DFT results

Ta3Nb13 (space group Amm2) / DFT-r2SCAN / formation enthalpy: 0.00 eV per atom
RbAg5F8 (space group C2/m, monoclinic) / DFT-r2SCAN / formation enthalpy: -1.47 eV per atom
NaBaCuO2 (space group P2/c, monoclinic) / DFT-r2SCAN / formation enthalpy: -1.73 eV per atom
PtZnSi (space group Pnma, orthorhombic) / DFT-r2SCAN / formation enthalpy: -0.49 eV per atom
Rh2CuZn6 (space group C2/m, monoclinic) / DFT-r2SCAN / formation enthalpy: -0.26 eV per atom
Ti2NbPt3 (space group Imma, orthorhombic) / DFT-r2SCAN / formation enthalpy: -0.89 eV per atom
Hf5RhSb2 (space group I4/mcm, tetragonal) / DFT-r2SCAN / formation enthalpy: -0.61 eV per atom
Ti2CuH2 (space group I4/mmm, tetragonal) / DFT-r2SCAN / formation enthalpy: -0.33 eV per atom
Sr2Ir2CuSi3 (space group Amm2, orthorhombic) / DFT-r2SCAN / formation enthalpy: -0.72 eV per atom
SrCoGa (space group C2/m, monoclinic) / DFT-r2SCAN / formation enthalpy: -0.18 eV per atom
Rb2Cu2Cl5 (space group Ima2, orthorhombic) / r2SCAN+U+rVV10 / formation enthalpy: -1.42 eV per atom
La6Mg2Ag (space group C2/m) / DFT-r2SCAN / formation enthalpy: -0.05 eV per atom